We ran rSCAN on an isolated sheet of NiClI (strained +2.4% along both in-plane axes) (remark: doubtful) and found that its magnetic moment per atom is 0.67 Bohr magnetons per atom. We ran PBE+U on thallium iron zirconium fluoride (TlFeZrF7) [Cmcm, No. 63] and found that its magnetic moment per atom is 0.40 Bohr magnetons per atom. We ran DFT-PBEsol on intermetallic CoNiAl3 [R3m, No. 160] ((0001) in-plane biaxial strain of -3%) and found that its magnetic moment per atom is 0.26 Bohr magnetons per atom. In the lab, unstrained Mn0.5Cr0.5O2 (alloy, orthorhombically distorted rutile, CaCl2 type, Pnnm) shows a saturation moment per atom of 0.107 μB. When CrMnO4 [Cmmm] (-0.75% uniaxial strain along [100]) is calculated with DFT-PBEsol, the magnetic moment per atom is 0.15 Bohr magnetons per atom. When Sr4Gd3Cu3 [P63mc] is calculated with PBE+U, the magnetic moment per atom is 2.38 Bohr magnetons per atom. We ran DFT-r2SCAN on NaMg4VO7 [P63mc] and found that its magnetic moment per atom is 0.00 Bohr magnetons per atom. When intermetallic FeCoNi2 [Pmm2, No. 25] (uniaxial strain ∥ [001]: +1%) is calculated with optB86b-vdW, the magnetic moment per atom is 1.36 Bohr magnetons per atom. We ran DFT (LDA) on BaSrFeBiO6 [F-43m] (+3.6% biaxial strain in the (001) plane, other dimensions held) (remark: not the ground state) and found that its magnetic moment per atom is 0.30 Bohr magnetons per atom. When strontium magnesium nickel oxide (SrMgNi4O8) [I-4m2, No. 119] (ferromagnetic) is calculated with DFT-PBEsol, the magnetic moment per atom is 0.29 Bohr magnetons per atom. We ran SCAN on intermetallic LaMnPb2 [I4/mmm, No. 139] (remark: not the ground state) and found that its magnetic moment per atom is 1.08 Bohr magnetons per atom. When titanium yttrium aluminum oxide (TiYAl2O6) [P4/mmm, No. 123] (pressurized to 20 GPa) is calculated with DFT-PBE, the magnetic moment per atom is 0.10 Bohr magnetons per atom. When lithium lanthanum ruthenium oxide (LiLaRu2O6) [Imm2, No. 44] is calculated with DFT-r2SCAN, the magnetic moment per atom is 0.40 Bohr magnetons per atom. When nickel oxide (NiO) [Fm-3m, No. 225] ((001) in-plane biaxial strain of +2%) is calculated with DFT-PBE (remark: not the ground state), the magnetic moment per atom is 0.88 Bohr magnetons per atom. We ran PBEsol+U on chromium vanadium oxide (CrVO4) [P-421m, No. 113] ((100) in-plane biaxial strain of +1.2%) and found that its magnetic moment per atom is 0.50 Bohr magnetons per atom. When intermetallic LuTmIn2 [Fm-3m, No. 225] is calculated with DFT-r2SCAN, the magnetic moment per atom is 0.38 Bohr magnetons per atom. We ran DFT-r2SCAN on barium vanadium oxide (BaV3O7) [Pmmn, No. 59] and found that its magnetic moment per atom is 0.27 Bohr magnetons per atom.